{"compound": "RbAs4N3O6", "space_group": "P6/mmm", "system": "using the KAs4N3O6 cell parameters", "method": "HSE06+D3(BJ)", "calculated energy band gap [eV]": 4.21}
{"compound": "CdPbSeTe", "space_group": "P4/nmm", "method": "WC", "cell volume per atom [Å³/atom]": 28.4}
{"compound": "TaNi7", "space_group": "Fm-3m", "method": "optB86b-vdW", "net spin moment [μB per atom]": 0.09}
{"compound": "H4CuO2Cl2", "space_group": "Pmna", "system": "at 5 GPa", "method": "r2SCAN+rVV10", "remark": "doubtful", "conduction-band effective mass [m_0]": 1.92}
{"compound": "Ga4Al3As7", "space_group": "P1", "method": "SevenNet-0+D3(BJ) (machine-learned potential)", "cell volume per atom [Å³/atom]": 22.8}
{"compound": "Mg5Pt3", "space_group": "Cmmm", "method": "DFT-PBEsol", "cell volume per atom [Å³/atom]": 16.4}
{"compound": "MgCdZnSe3", "space_group": "P6_3mc", "system": "at p = 1.5 GPa", "method": "PBEsol+U", "cell volume per atom [Å³/atom]": 24.7}
{"compound": "BaMgGa4", "space_group": "P6/mmm", "method": "DFT (LDA)", "electronic DOS in a window of about ±0.2 eV centered on the Fermi energy [states/eV per atom]": 0.488}